Computed values

[r²SCAN+rVV10] In4SbS8 (space group Cm): mean Bader basin volume (In) = 17.1 Å³, mean Bader basin volume (Sb) = 21.4 Å³, mean Bader basin volume (S) = 29.0 Å³
[r2SCAN] monoclinic iodic anhydride (space group #14): electron mass within layers = 0.84 m_e, electron density of states mass = 1.7 m_e, effective density of conduction states at 300 K = 5.4e+19 per cm³, distance to the next conduction band = 0.13 eV, hole mass = 4.5 m_e, hole mass within layers = 3.5 m_e
[r²SCAN+rVV10] monoclinic La6AgTe5 (space group #12): formation energy = -1.56 eV/atom
[r²SCAN shifted to the HSE06 gap] SrMg2N2 (space group P-3m1): refractive index at 589 nm (across c) = 2.34, refractive index at 589 nm (along c) = 2.43
[r2SCAN] monoclinic Y20Ge12C (space group #10): electrons per atom (filled shells, Y 4d) = 2.0, electrons per atom (filled shells, Ge 4s) = 1.4, band centre from the Fermi level (filled shells, Ge 4s) = -8.35 eV, electrons per atom (filled shells, Ge 4p) = 3.2, band centre from the Fermi level (filled shells, Ge 4p) = -2.13 eV, electrons per atom (filled shells, C 2p) = 3.3
[r²SCAN+rVV10] monoclinic silicon dibromide dichloride (space group #15): energy above hull = 9 meV/atom, cohesive energy = 3.27 eV/atom, density = 2.82 g/cm³
[r²SCAN+U] triclinic CoTi3V2(PO4)6 (space group #1): elastic constant (C45) = -0.6 GPa, elastic constant (C46) = -0.7 GPa, elastic constant (C56) = -2.6 GPa
[r2SCAN] tetragonal Ti5Ni4Ir (space group #123): computed band gap = 0.00 eV
[r2SCAN] tetragonal BaPt2Sb2 (space group #129): plasma frequency = 4.20 eV, rms Fermi velocity = 5.50 ×10⁵ m/s, resistivity times mean free path = 16.9 ×10⁻¹⁶ Ω m², lowest plasma frequency = 2.31 eV, highest plasma frequency = 4.88 eV, resistivity times mean free path along best axis = 12.6 ×10⁻¹⁶ Ω m²
[r²SCAN+rVV10] monoclinic GeNb2Se6 (space group #12): reflectance (450 nm) = 37 %, reflectance (550 nm) = 36 %, reflectance (633 nm) = 37 %, reflectance (650 nm) = 38 %
[r²SCAN+U+rVV10] rhombohedral Na2TlCrBr6 (space group #146): field gradient Vzz (Tl) = 1.96 ×10²¹ V/m², field gradient's asymmetry (Tl) = 0.00, field gradient Vzz (Cr) = -0.059 ×10²¹ V/m², field gradient's asymmetry (Cr) = 0.00, quadrupole coupling size (Cr) = 0.215 MHz, highest NQR line (Cr) = 0.108 MHz
[r2SCAN] La2Rh4Sn3 (space group Cmce): mean Bader charge (La) = 1.46 e, mean Bader charge (Rh) = -0.89 e, mean Bader charge (Sn) = 0.22 e
[r²SCAN+rVV10] CsScPuBr6 (space group C2): nearest neighbours (Sc–Br) = 2.67 Å, nearest neighbours (Pu–Br) = 2.92 Å, nearest neighbours (Cs–Br) = 3.54 Å
[r2SCAN] tetragonal W2Mn5AlB2 (space group #127): mean Bader charge (W) = 0.48 e, mean Bader charge (Mn) = -0.05 e, mean Bader charge (Al) = 1.31 e, mean Bader charge (B) = -1.00 e
[r2SCAN] Cd2(SeO4)(OH)2 (space group C2/c): energy above hull = 0.0 meV/atom, cohesive energy = 3.50 eV/atom, density = 4.85 g/cm³
[r²SCAN+rVV10] orthorhombic Y7Te2 (space group #62): mean Bader charge (Y) = 0.50 e, mean Bader charge (Te) = -1.66 e
[r2SCAN] tetragonal LaCr2P2 (space group #139): nearest neighbours (Cr–P) = 2.40 Å, nearest neighbours (La–P) = 3.18 Å
[HSE06] tetragonal NaNi4P3 (space group #123): computed band gap = 0.00 eV
[r²SCAN+rVV10] trigonal Nb3SIBr3Cl3 (space group #156): electron mass (in the ab plane) = 7.2 m_e, electron mass (along c) = 2.0 m_e
[r2SCAN] monoclinic NiRu2 (space group #15): quadrupole coupling size (Ru) = 33.9 MHz, highest NQR line (Ru) = 9.82 MHz
[r²SCAN+rVV10] Sr4Au2Bi5 (space group P2/m): mean Bader charge (Sr) = 1.37 e, mean Bader charge (Au) = -0.91 e, mean Bader charge (Bi) = -0.73 e
[r²SCAN+U] tetragonal Co2In2O7 (space group #141): nearest neighbours (Co–O) = 1.86 Å, nearest neighbours (In–O) = 2.08 Å
[r²SCAN+rVV10] triclinic C16H22Br2N2 (space group #2): mean Bader charge (C) = 0.16 e, mean Bader charge (H) = 0.08 e, mean Bader charge (N) = -1.34 e, mean Bader charge (Br) = -0.76 e
[r2SCAN] Sc2InSn (space group P4/mmm): nearest neighbours (Sc–In) = 3.15 Å, nearest neighbours (Sc–Sn) = 3.15 Å